DFT results

Task: estimate the RPBE//rev-vdW-DF2 result for BHOC(CF3)(CHC(CF3)(O)) adsorbed on Rh(211) (remark: the same calculation in rev-vdW-DF2 missed its lab check; some starts fell apart, so it may be short-lived).
Answer: formation energy with respect to gaseous BH₃, H₂O, CH₄, HF and H₂ 9.38 eV

Task: estimate the HSE06 result for nitrogen substituting for oxygen in amorphous InGaZnO₄ (at an O site originally bonded to Ga at 1.86 Å, In at 2.17 Å, Zn at 2.18 Å, Zn at 2.19 Å, Fermi level at the conduction band minimum, against ½N2 and ½O2) (remark: a learned potential made the glass; not checked against measurements, and a related check on crystals missed; a single hole may be bound too weakly; one site in one model).
Answer: defect formation energy E^f[X^q] for q = 0 4.45 eV

Q: What does optB88-vdW//rev-vdW-DF2 give for CCCHCHC(C)CC adsorbed on the Ru(101̄5) surface (remark: the same calculation in rev-vdW-DF2 missed its lab check)?
A: The ΔE_form (ref. CH₄(g) and H₂(g)) is 8.68 eV.

Q: What does RPBE//rev-vdW-DF2 give for Ti(HCl)(NH)Cl3 adsorbed on N/Ti-terminated TiN(100) (remark: the same calculation in rev-vdW-DF2 missed its lab check)?
A: The energy of formation from Ti(s), HCl(g), NH₃(g) and H₂(g) is -5.55 eV.